DFT results

- Cu3NbO4 (space group I-42m, No. 121): r2SCAN+U ΔE_f -1.50 eV/atom
- Be3Te8Zn5 (space group P-4, No. 81): HSE06 ΔE_f -0.56 eV/atom